{"formula": "Rb2FeAl3", "sg": "Pmma", "xc": "r2SCAN", "largest atomic moment [μB]": 1.10, "magnetisation [T]": 0.00, "size of the spin polarisation at Fermi level [%]": 1, "lead of parallel spins over the best other order [meV per magnetic atom]": -157}
{"formula": "tetragonal Mn₂SiO₄", "sg": "I4/mmm, No. 139", "xc": "r2SCAN", "largest atomic moment [μB]": 4.06, "magnetisation [T]": 0.00, "lead of parallel spins over the best other order [meV per magnetic atom]": -41, "observed": "Mn2SiO4 (orthorhombic, Pnma): ordered moment = 5 μB (for Mn, 4.2 K)"}
{"formula": "trigonal Sc₂MgFeRh₂", "sg": "P3̄m1, No. 164", "xc": "r2SCAN", "largest atomic moment [μB]": 2.38, "magnetisation [T]": 0.00, "size of the spin polarisation at Fermi level [%]": 0.00, "lead of parallel spins over the best other order [meV per magnetic atom]": -35}
{"formula": "CuCoCr2Te6", "sg": "P-4m2", "xc": "r2SCAN+rVV10", "remark": "the magnetic order is undecided", "largest atomic moment [μB]": 3.05, "magnetisation [T]": 0.26, "size of the spin polarisation at Fermi level [%]": 14, "lead of parallel spins over the best other order [meV per magnetic atom]": 0.0}
{"formula": "orthorhombic In₂RuO₆", "sg": "Pbcn, No. 60", "xc": "r2SCAN", "largest atomic moment [μB]": 0.99, "magnetisation [T]": 0.00, "size of the spin polarisation at Fermi level [%]": 0.00, "lead of parallel spins over the best other order [meV per magnetic atom]": -18}
{"formula": "monoclinic MgTi₇O₁₂", "sg": "C2/c, No. 15", "xc": "r2SCAN", "largest atomic moment [μB]": 0.75, "magnetisation [T]": 0.32, "size of the spin polarisation at Fermi level [%]": 90, "lead of parallel spins over the best other order [meV per magnetic atom]": 11}
{"formula": "cubic Ru₂MnAl", "sg": "Fm3̄m, No. 225", "xc": "r2SCAN", "largest atomic moment [μB]": 2.97, "magnetisation [T]": 0.00, "size of the spin polarisation at Fermi level [%]": 0.00, "lead of parallel spins over the best other order [meV per magnetic atom]": -68}
{"formula": "LiCrVSe4", "sg": "Imma", "xc": "r2SCAN+rVV10", "largest atomic moment [μB]": 2.92, "magnetisation [T]": 0.33, "size of the spin polarisation at Fermi level [%]": 81, "lead of parallel spins over the best other order [meV per magnetic atom]": 37}
{"formula": "cubic Cu₂ZnMn₃O₈", "sg": "P4₃32, No. 212", "xc": "HSE06+D3", "largest atomic moment [μB]": 2.68, "magnetisation [T]": 0.75, "lead of parallel spins over the best other order [meV per magnetic atom]": 10}
{"formula": "triclinic CuNiF₇", "sg": "P1̄, No. 2", "xc": "r2SCANh", "largest atomic moment [μB]": 1.24, "magnetisation [T]": 0.00, "lead of parallel spins over the best other order [meV per magnetic atom]": -8}
{"formula": "triclinic AgMoPO₄F₂", "sg": "P1̄, No. 2", "xc": "r2SCAN+rVV10", "largest atomic moment [μB]": 1.08, "lead of parallel spins over the best other order [meV per magnetic atom]": -12}
{"formula": "tetragonal Cs₄VS₄", "sg": "P4₂/nmc, No. 137", "xc": "r2SCAN+rVV10", "remark": "the magnetic order is undecided", "largest atomic moment [μB]": 0.88, "magnetisation [T]": 0.04, "lead of parallel spins over the best other order [meV per magnetic atom]": 0.0}